DFT results

SiH3CH3 adsorbed on Si-terminated IrSi(011) (axes b < a < c) precovered with 5.1 F per nm², 1.57 nm² cell | r2SCAN+rVV10//rev-vdW-DF2 (remark: the same calculation in rev-vdW-DF2 missed its lab check on clean surfaces; it may split as it lands) | E_ads (negative if bound): -0.81 eV
EtOH adsorbed on GaN(10-10), with one OH on each top Ga and one H on each top N, undissociated, 1.01 molecules/nm² | HSE06-D3//r2SCAN+rVV10 (remark: not checked against measurements) | adsorption energy E_ads (negative = exothermic): -0.79 eV
Rh(acac)(cod) adsorbed on Rh(211), acac: acetylacetonate, cod: 1,5-cyclooctadiene | r2SCAN+rVV10//rev-vdW-DF2 (remark: the same calculation in rev-vdW-DF2 missed its lab check; the slab's lower magnetic state isn't used) | E_ads (negative if bound): -4.26 eV
PF₃ adsorbed on the Ru/Si-terminated (110) facet of RuSi with CsCl-type structure at an P precoverage of 6.2 per nm², simulation cell of 0.97 nm² in the surface plane | RPBE//rev-vdW-DF2 (remark: the same calculation in rev-vdW-DF2 missed its lab check on clean surfaces) | E_ads (negative if bound): -0.02 eV | ΔE_ads relative to the clean surface (positive = weaker adsorption): 0.96 eV